{"compound": "Ba₂LaN₂Br", "space_group": "P-3m1", "method": "r2SCAN+rVV10", "volume [Å³/atom]": 24.6}
{"compound": "CaSnO₃/BiAlO₃ heterojunction on LSAT(001)", "method": "a dielectric-dependent hybrid+SOC", "remark": "this method failed a lab check: barrier for electrons", "electron barrier from the first layer into the second [eV]": -1.19}
{"compound": "cubic KMgF₃ (100) on a cubic LaAlO₃ (110) substrate", "method": "r2SCAN+rVV10", "work of separation [J/m²]": 0.846, "shortest distance across [Å]": 2.09, "interface dipole [eV]": -0.293}
{"compound": "cubic HgF₂ (110) on a β-ZrMo₂O₈ (001) substrate", "method": "r2SCAN+rVV10", "work of separation [J/m²]": 0.901, "shortest distance across [Å]": 2.05, "interface dipole [eV]": -1.44}
{"compound": "cubic BaTe (100)/cubic GeTe (111) interface", "method": "r2SCAN+rVV10 with HSE06 band edges", "valence offset (film less substrate) [eV]": -1.10, "conduction offset (film less substrate) [eV]": 0.660}
{"compound": "SrSc6Bi3", "space_group": "P4mm", "method": "DFT (r2SCAN)", "remark": "the magnetic order is undecided", "net moment [μB/atom]": 0.00}
{"compound": "face-centered cubic Au (111) on top of hexagonal MgTe (10-10)", "method": "r2SCAN+rVV10 with HSE06 band edges", "remark": "this method failed a lab check: a barrier's change between two metals on one substrate", "electron barrier [eV]": 1.72, "hole barrier [eV]": 1.39}
{"compound": "B1 KF (100)/cubic CeO₂ (110) interface", "method": "r2SCAN+rVV10 with HSE06 band edges", "valence offset (film less substrate) [eV]": -2.84, "conduction offset (film less substrate) [eV]": 2.08}
{"compound": "Fm-3m NaF(100) on Pm-3m BaZrO3(100)", "method": "r2SCAN+rVV10", "work of separation [J/m²]": 0.729, "shortest distance across [Å]": 2.23, "interface dipole [eV]": -0.761}
{"compound": "CsK₂YNb₂O₈(0001) surface", "space_group": "P3m1", "method": "DFT (r2SCAN)", "surface energy [J/m2]": 0.34}
{"compound": "Mg4HgAl2Te4Se4", "space_group": "I-4m2", "method": "r2SCAN+rVV10", "bulk modulus [GPa]": 35}
{"compound": "monolayer Sb2Te3 on Pt(111)", "method": "r2SCAN+rVV10", "unrelaxed work of separation [J/m²]": 1.69, "spacing [Å]": 2.29, "work function of the contact [eV]": 5.82, "change of vacuum level on adding the sheet [eV]": -1.19}
{"compound": "P4/mmm TiAl(110) on Pm-3m SrTiO3(100)", "method": "r2SCAN+rVV10", "shortest distance across [Å]": 2.01, "interface dipole [eV]": 0.182}
{"compound": "ZnInNS(010) surface", "space_group": "Pca2₁", "method": "DFT (r2SCAN)", "ionization energy [eV]": 6.26}
{"compound": "NaSbO3/PbTiO3 on NaSbO3(001)", "method": "a dielectric-dependent hybrid+SOC", "hole barrier from the first layer into the second [eV]": -2.34, "calculated first layer's gap [eV]": 3.82, "calculated second layer's gap [eV]": 2.22}
{"compound": "Zr₆Hg₂O(111) surface", "space_group": "Fm-3m", "method": "DFT (r2SCAN)", "work function [eV]": 4.00}
{"compound": "monolayer HfS2 on ZrN(100)", "method": "r2SCAN+rVV10", "unrelaxed work of separation [J/m²]": 1.77, "spacing [Å]": 2.68, "work function of the contact [eV]": 2.15, "change of vacuum level on adding the sheet [eV]": 2.83}
{"compound": "Pd on ZnS(110)", "method": "DFT (r2SCAN)", "interface energy [J/m²]": 0.736}
{"compound": "Cd₀.₂₅Mg₀.₇₅S₀.₈₁₂₅Se₀.₁₈₇₅/In₀.₃₇₅Al₀.₆₂₅P heterojunction on GaAs₀.₈₁₂₅P₀.₁₈₇₅(110)", "method": "HSE06+SOC", "hole barrier from the first layer into the second [eV]": -1.24, "calculated first layer's gap [eV]": 3.44, "calculated second layer's gap [eV]": 2.18}
{"compound": "SrSnO₃/KNbO₃ heterojunction on SrSnO₃(001)", "method": "a dielectric-dependent hybrid+SOC", "hole barrier from the first layer into the second [eV]": -0.734, "calculated first layer's gap [eV]": 4.28, "calculated second layer's gap [eV]": 2.80}
{"compound": "MoSi₂/BeTe (110)", "method": "DFT (r2SCAN)", "interface energy [J/m²]": 2.09}
{"compound": "HfO2", "space_group": "P42/nmc", "method": "DFT (r2SCAN)", "net moment [μB/atom]": 0.00}
{"compound": "TiO₂/GaN stack", "method": "r2SCAN with hybrid band edges", "remark": "a learned potential made the glass; this method failed a lab check: barrier for electrons", "electron barrier [eV]": 0.583, "experimental value": "the interface of GaN with TiO2: conduction band offset = 0.34 eV (GaN's edge is the higher, oxidised Ti film, XPS)"}
{"compound": "Fm-3m MgO(100) on Ia-3 Y2O3(110)", "method": "r2SCAN+rVV10 with HSE06 band edges", "valence offset (film less substrate) [eV]": 0.0689, "conduction offset (film less substrate) [eV]": 1.08}
{"compound": "Zr₃P(111) surface", "space_group": "P4₂/n", "method": "DFT (r2SCAN)", "surface energy [J/m2]": 1.87}
{"compound": "cubic LiCl (100)/tetragonal GeO₂ (100) interface", "method": "r2SCAN+rVV10 with HSE06 band edges", "valence offset (film less substrate) [eV]": 1.80, "conduction offset (film less substrate) [eV]": 5.95}
{"compound": "Ru (0001)/CuAlO₂ (01−12) interface", "method": "r2SCAN+rVV10", "spacing [Å]": 2.07}
{"compound": "face-centered cubic Pt (111) on top of hexagonal GaS (0001)", "method": "r2SCAN+rVV10 with HSE06 band edges", "remark": "this method failed a lab check: a barrier's change between two metals on one substrate", "electron barrier [eV]": 0.802, "hole barrier [eV]": 1.48}
{"compound": "cubic V₃Sn (110) on top of cubic BeS (110)", "method": "r2SCAN+rVV10 with HSE06 band edges", "remark": "this method failed a lab check: a barrier's change between two metals on one substrate", "electron barrier [eV]": 1.13, "hole barrier [eV]": 2.95}
{"compound": "Ccce AuSn4(010) on P-3m1 La2O3(0001), fit 2", "method": "r2SCAN+rVV10", "remark": "this method failed a lab check: work of separation", "work of separation [J/m²]": 0.567}
{"compound": "cubic NaF (100)/orthorhombic CsS (011) interface", "method": "r2SCAN+rVV10 with HSE06 band edges", "valence offset (film less substrate) [eV]": -4.63, "conduction offset (film less substrate) [eV]": 1.50}
{"compound": "rhombohedral Al₂O₃ (01-12) on an orthorhombic RbO (011) substrate, fit 2", "method": "r2SCAN+rVV10", "work of separation [J/m²]": 0.338, "shortest distance across [Å]": 2.84, "interface dipole [eV]": 0.654}